We ran r²SCAN on Ba2SrNa in P4mm, no. 99 (on the lattice of Ba2SrCa) and found that its resistivity from phonons at 300 K (in the basal plane) is 56.15 μΩ cm, its resistivity from phonons at 300 K (along c) is 87.74 μΩ cm, its electron-phonon coupling constant λ is 0.420 and its electrons' mean free path at 300 K is 5.538 nm.
We ran HSE06 on MgMn3Se3Te in P3m1 (remark: not the ground state) and found that its energy of formation is -1.0 eV/atom.
When Ca6S5Se in C2/m (-2% uniaxial strain along [100]) is calculated with vdW-DF3-opt2, the volume is 23 Å³/atom.
When barium gallate (BaGa2O4) in Fd-3m, no. 227 is calculated with PBEsol, the volume is 13 Å³/atom.
We ran PBEsol on Nb4Mo in I4/m, no. 87 (+0.5% biaxial strain in the (001) plane) and found that its volume is 17 Å³/atom.
When Li2HgSiSe4 in I-42m, no. 121 is calculated with r2SCAN50, the calculated band gap is 4.5 eV.
When Cd2Zn3S2Se3 in Imm2, no. 44 (-2.25% uniaxial strain along [010]) is calculated with PBEsol, the lowest optical phonon at the zone centre (negative if imaginary) is 32.43 cm⁻¹.
When Pt2Pd3Li in P4/mmm, no. 123 is calculated with PBEsol, the volume is 14 Å³/atom.
We ran PBEsol+D3(BJ) on RbNa2BN2 in I4/mmm, no. 139 and found that its mean electron mass is 0.38 m_e.
We ran MACE-MPA-0 (machine-learned potential) on CdHg5S2Se4 in P1, no. 1 (remark: without LO-TO splitting) and found that its top optical phonon is 236 cm-1.
When Hf3CO2 in Immm, no. 71 is calculated with r²SCAN, the volume is 12 Å³/atom.
When Sr2YInAg2Se6 in Cm, no. 8 is calculated with r²SCAN, the bulk modulus is 54 GPa.